Calculated properties

wurtzite-structure AlN containing 16.7 at.% magnesium and 8.33 at.% tantalum relative to total cations, uniform switching path through layered-hexagonal, (0001) film, ε_biax = +2%, one quasirandom Al₃₆Mg₈Ta₄N₄₈ cell
functional: r2SCAN+rVV10
anion switching displacement relative to the cations (mean): 1.064 Å
Z* of an anion averaged over its travel: -3.08 e

Ge-doped polar orthorhombic Hf₀.₂₅Zr₀.₇₅O₂ (Pca2₁) with Ge on 6.25% of cation sites, zero stress, single Zr₂₃Hf₇Ge₂O₆₄ SQS, homogeneous polarization switching via Pbcm, O ions crossing the cation planes
functional: r2SCAN+rVV10
anion switching displacement relative to the cations (mean): 0.795 Å
Z* of an anion averaged over its travel: -2.04 e

ZrO₂ (polar orthorhombic, Pca2_1) co-doped with Gd on 3.12% and Sc on 3.12% of cation sites, with charge-compensating vacancies on 1.56% of the O sublattice, zero stress, single Zr₃₀GdScO₆₃ SQS cell, homogeneous polarization switching with polar and spacer layers interchanged
functional: r2SCAN+rVV10
anion switching displacement relative to the cations (mean): 0.536 Å
Z* of an anion averaged over its travel: -1.97 e

wurtzite-type Al₀.₇₅Sc₀.₂₅N with lutetium substituted on 12.5% of the cation sites, zero stress, single Al₃₀Sc₁₂Lu₆N₄₈ SQS, homogeneous polarization switching via the nonpolar h-BN-like phase
functional: r2SCAN+rVV10
anion switching displacement relative to the cations (mean): 1.016 Å
Z* of an anion averaged over its travel: -3.04 e

Ti-doped polar orthorhombic ZrO₂ (Pca2₁) with Ti on 6.25% of cation sites, (111) film with ε_xx = ε_yy = +3% in the film plane, one Zr₃₀Ti₂O₆₄ SQS supercell, all polar units switched together via the tetragonal phase
functional: r2SCAN+rVV10
remark: the polar phase is strongly distorted
anion switching displacement relative to the cations (mean): 0.425 Å
Z* of an anion averaged over its travel: -1.94 e

wurtzite-structure GaN containing 8.33 at.% lithium and 8.33 at.% niobium relative to total cations, zero stress, single Ga₄₀Li₄Nb₄N₄₈ SQS, homogeneous polarization switching via the nonpolar h-BN-like phase
functional: r2SCAN+rVV10
anion switching displacement relative to the cations (mean): 1.189 Å
Z* of an anion averaged over its travel: -3.00 e

Pca2_1 HfO₂:V with 12.5% V and 3.12% charge-compensating vacancies, both on the cation sublattice, zero stress, single Hf₂₇V₄O₆₄ SQS, homogeneous polarization switching via Pbcm, O ions crossing the cation planes
functional: r2SCAN+rVV10
anion switching displacement relative to the cations (mean): 0.810 Å
Z* of an anion averaged over its travel: -2.06 e

HfO₂:Sc (Pca2₁, 6.25% cation-site substitution, 1.56% of O sites vacant for charge balance), zero stress, single Hf₃₀Sc₂O₆₃ SQS cell, homogeneous polarization switching with polar and spacer layers interchanged
functional: r2SCAN+rVV10
anion switching displacement relative to the cations (mean): 0.547 Å
Z* of an anion averaged over its travel: -1.95 e

wurtzite-type AlN with dysprosium substituted on 4.17% of the cation sites, zero stress, single Al₄₆Dy₂N₄₈ SQS, homogeneous polarization switching via the nonpolar h-BN-like phase
functional: r2SCAN+rVV10
anion switching displacement relative to the cations (mean): 1.178 Å
Z* of an anion averaged over its travel: -2.97 e

Hf₀.₅Zr₀.₅O₂:Ca (Pca2₁, 3.12% cation-site substitution, 1.56% of O sites vacant for charge balance), (111)-oriented film at +1% epitaxial strain, biaxial, one Zr₁₆Hf₁₅CaO₆₃ special quasirandom structure, uniform switching through the Pbcm phase, oxygen ions passing through the cation planes
functional: r2SCAN+rVV10
anion switching displacement relative to the cations (mean): 0.722 Å
Z* of an anion averaged over its travel: -2.01 e

HfO₂:Lu (Pca2₁, 12.5% cation-site substitution, 3.12% of O sites vacant for charge balance), zero stress, single Hf₂₈Lu₄O₆₂ SQS cell, homogeneous polarization switching with polar and spacer layers interchanged
functional: r2SCAN+rVV10
anion switching displacement relative to the cations (mean): 0.499 Å
Z* of an anion averaged over its travel: -1.95 e

Pca2_1 Hf₀.₅Zr₀.₅O₂:Nb with 12.5% Nb and 3.12% charge-compensating vacancies, both on the cation sublattice, zero stress, single Zr₁₄Hf₁₃Nb₄O₆₄ SQS, homogeneous polarization switching via Pbcm, O ions crossing the cation planes
functional: r2SCAN+rVV10
anion switching displacement relative to the cations (mean): 0.684 Å
Z* of an anion averaged over its travel: -2.04 e

Pca2₁ Hf₀.₅Zr₀.₅O₂ with Lu on 12.5% and Nb on 12.5% of the cation sites, zero stress, single Hf₁₂Zr₁₂Lu₄Nb₄O₆₄ SQS cell, homogeneous polarization switching with polar and spacer layers interchanged
functional: r2SCAN+rVV10
anion switching displacement relative to the cations (mean): 0.574 Å
Z* of an anion averaged over its travel: -1.97 e

polar o-phase of HfO₂ (Pca2_1) with Si substituting 6.25% of the cations and 1.56% of the O sites left vacant without charge compensation, zero stress, single Hf₃₀Si₂O₆₃ SQS, homogeneous polarization switching via Pbcm, O ions crossing the cation planes
functional: r2SCAN+rVV10
anion switching displacement relative to the cations (mean): 0.792 Å
Z* of an anion averaged over its travel: -2.08 e

polar orthorhombic (Pca21) ZrO2 with Lu on 12.5% of the cation sites and Nb on 12.5% of the cation sites, stress-free, one quasi-random Zr24Lu4Nb4O64 cell, uniform polarization reversal with oxygen crossing the cation planes, through Pbcm
functional: r2SCAN+rVV10
anion switching displacement relative to the cations (mean): 0.697 Å
Z* of an anion averaged over its travel: -2.01 e

polar orthorhombic (Pca21) Hf0.5Zr0.5O2 with Sc on 6.25% of the cation sites and compensating vacancies on 1.56% of the O sites, (001) film at -2% biaxial strain, one quasi-random Hf15Zr15Sc2O63 cell, uniform polarization reversal through the tetragonal structure
functional: r2SCAN+rVV10
anion switching displacement relative to the cations (mean): 0.568 Å
Z* of an anion averaged over its travel: -2.03 e

wurtzite-structure GaN containing 16.7 at.% magnesium and 16.7 at.% zirconium relative to total cations, zero stress, single Ga₃₂Mg₈Zr₈N₄₈ SQS, homogeneous polarization switching via the nonpolar h-BN-like phase
functional: r2SCAN+rVV10
anion switching displacement relative to the cations (mean): 1.205 Å
Z* of an anion averaged over its travel: -3.00 e

polar orthorhombic (Pca21) HfO2 with Mg on 3.12% of the cation sites and compensating vacancies on 1.56% of the O sites, (111) film at 0% biaxial strain, one quasi-random Hf31MgO63 cell, uniform polarization reversal through the tetragonal structure
functional: r2SCAN+rVV10
remark: the tetragonal structure is distorted
anion switching displacement relative to the cations (mean): 0.541 Å
Z* of an anion averaged over its travel: -1.95 e

Pca21-phase HfO₂ in which Ce fills adjacent cation planes normal to b in turn, on 6.25% of the cation sites, mechanically free, Hf₃₀Ce₂O₆₄ cell, homogeneous polarization reversal along the pathway through the tetragonal polymorph
functional: r2SCAN+rVV10
anion switching displacement relative to the cations (mean): 0.563 Å
Z* of an anion averaged over its travel: -1.94 e

Pca2₁ Hf₀.₅Zr₀.₅O₂ with Sc on 3.12% and Ta on 3.12% of the cation sites, zero stress, single Hf₁₅Zr₁₅ScTaO₆₄ SQS, homogeneous polarization switching via Pbcm, O ions crossing the cation planes
functional: r2SCAN+rVV10
anion switching displacement relative to the cations (mean): 0.693 Å
Z* of an anion averaged over its travel: -2.03 e

polar o-phase of Hf₀.₅Zr₀.₅O₂ (Pca2_1) with Ge substituting 6.25% of the cations and 1.56% of the O sites left vacant without charge compensation, zero stress, single Hf₁₅Zr₁₅Ge₂O₆₃ SQS, homogeneous polarization switching via Pbcm, O ions crossing the cation planes
functional: r2SCAN+rVV10
anion switching displacement relative to the cations (mean): 0.750 Å
Z* of an anion averaged over its travel: -2.06 e

ZrO₂:Y (Pca2₁, 6.25% cation-site substitution, 1.56% of O sites vacant for charge balance), (001)-oriented film at -2% epitaxial strain, biaxial, one Zr₃₀Y₂O₆₃ special quasirandom structure, uniform switching through the Pbcm phase, oxygen ions passing through the cation planes
functional: r2SCAN+rVV10
anion switching displacement relative to the cations (mean): 0.710 Å
Z* of an anion averaged over its travel: -1.96 e

wurtzite AlN with Zn on 16.7% of the cation sites and Si on 16.7% of the cation sites, stress-free, one quasi-random Al32Zn8Si8N48 cell, uniform polarization reversal through the layered hexagonal structure
functional: r2SCAN+rVV10
anion switching displacement relative to the cations (mean): 1.207 Å
Z* of an anion averaged over its travel: -2.97 e

HfO₂:Co (Pca2₁, 6.25% cation-site substitution, 3.12% of O sites vacant for charge balance), zero stress, single Hf₃₀Co₂O₆₂ SQS, homogeneous polarization switching via Pbcm, O ions crossing the cation planes
functional: r2SCAN+rVV10
anion switching displacement relative to the cations (mean): 0.700 Å
Z* of an anion averaged over its travel: -2.00 e